DFT results

* ZnO, Ga replacing Zn paired with N replacing O, charge +1, spin 1/2, about Cs symmetry, nucleus: Zn with 3 O at 1.96 to 1.99 Å and 1 N at 2.00 Å, 2.0 Å from the atom with the most spin, mean of 2 alike: HSE06 hybrid DFT (remark: the isotropic part lacks core polarization) ⁶⁷Zn principal hyperfine coupling constant (smallest in magnitude) -10.2 MHz, intermediate-magnitude principal value of the ⁶⁷Zn hyperfine tensor -15.9 MHz, ⁶⁷Zn principal hyperfine coupling constant (largest in magnitude) -21.4 MHz